{"compound": "monoclinic Li2CaSiO4", "space_group": "Pc", "method": "PBEsol", "magnetic moment per atom [μB per atom]": 0.00}
{"compound": "orthorhombic CsHBr2", "space_group": "Pnma", "method": "r2SCAN+rVV10", "magnetic moment per atom [μB per atom]": 0.00}
{"compound": "triclinic CsHfF5", "space_group": "P1", "method": "r2SCAN", "magnetic moment per atom [μB per atom]": 0.00}
{"compound": "rhombohedral SrPtBr6", "space_group": "R-3m", "method": "r2SCAN+rVV10", "magnetic moment per atom [μB per atom]": 0.00}
{"compound": "LaPtC", "space_group": "P4/mmm", "method": "r2SCAN", "magnetic moment per atom [μB per atom]": 0.00}
{"compound": "rhombohedral NaAsTe2", "space_group": "R-3m", "method": "r2SCAN", "magnetic moment per atom [μB per atom]": 0.00}
{"compound": "monoclinic Y2Cl3", "space_group": "C2/m", "method": "r2SCAN+D4", "magnetic moment per atom [μB per atom]": 0.00}
{"compound": "HfNbCo3Ga", "space_group": "R3m", "method": "r2SCAN", "magnetic moment per atom [μB per atom]": 0.94}
{"compound": "tetragonal NaAu5Cd4", "space_group": "P4/mmm", "method": "r2SCAN+rVV10", "magnetic moment per atom [μB per atom]": 0.00}
{"compound": "hexagonal CsMgI3", "space_group": "P6_3/mmc", "method": "r2SCAN+rVV10", "magnetic moment per atom [μB per atom]": 0.00}
{"compound": "tetragonal SrPtBe2Si", "space_group": "I4mm", "method": "PBEsol", "magnetic moment per atom [μB per atom]": 0.00}
{"compound": "hexagonal K2Li12S7", "space_group": "P-6", "method": "r2SCAN", "magnetic moment per atom [μB per atom]": 0.00}